formula  symmetry  system  theory  remark  result
MgZn2Te3  Imm2  (100) surface, 10.9 Å film  PBEsol  -  surface energy γ 0.33 J/m²
Al4PAs2Sb(11-20) slab  P3m1  10.2 Å thick film  PBE  -  E_vac − E_CBM 3.91 eV
LaB2C2  C2/m  neutral B interstitial, pure-element reservoirs, 30-atom supercell  PET-MAD-S 1.6 (machine-learned potential)  -  formation energy E_f 1.44 eV
Janus SnSSe  P3m1  sheet, 2 layers  r²SCAN+D3(BJ)  doubtful  ionization potential (IP) 6.18 eV
gray antimony (Sb)  -  neutral interstitial O atom, pure-element reservoirs, 32-atom supercell  SevenNet-0 (machine-learned potential)  -  formation energy E_f -0.64 eV
WMo2  Fmmm  (100) surface, 6.3 Å film  WC  -  calculated band gap 0.00 eV
WCoSi4  P4/mmm  neutral Co interstitial, 24-site supercell  PBE  -  density of states within about 0.4 eV of the Fermi energy 0.351 states/eV per atom; spin polarisation near the Fermi level -3.77 %; total spin magnetic moment of the cell 0.712 μ_B; largest local spin magnetic moment μ_spin 0.449 μ_B
SnGe5  P3m1  neutral Sn-site vacancy, germanium-rich, 24 atoms/cell  MACE-MPA-0 (machine-learned potential)  -  formation energy E_f 1.52 eV
Lu2AlGaB8(010) slab  Amm2  13.8 Å thick film  optB86b-vdW  -  density of states within about 0.2 eV of the Fermi energy 0.270 states/eV per atom
alpha-zirconium monosilicide(010) slab  Pnma  3.8 Å thick film  LDA  doubtful: it includes the strain energy of another functional's geometry  surface energy γ 2.19 J/m²
YAl3P3N  Cm  -  PBE  -  hole effective mass (harmonic mean over directions) 0.490 mₑ; energy relative to the composition-weighted average of YAl3N4 and YAl3P4 in their Cm forms -81.11 meV per atom
GeSi11  P3m1  In on the Ge site, substitution level 1/4  B3LYP  -  calculated width of the largest electronic gap close to E_F 0.446 eV; calculated gap between the highest occupied and lowest unoccupied levels 0.000 eV
TiSi  -  (010) film, about 13 Å thick  PW91  -  density of states within about 0.2 eV of the Fermi energy 0.668 states/eV per atom
metallic silver (Ag)  -  (0001) surface slab, thickness ≈ 14 Å  r²SCAN  -  vacuum work function 4.38 eV
Fe2Co5(100) slab  C2/m  7.9 Å thick film  PBE  -  magnetic moment per atom 2.02 μB per atom
NiAgIn(11-20) slab  P3m1  8.9 Å thick film  r²SCAN  -  vacuum work function 4.44 eV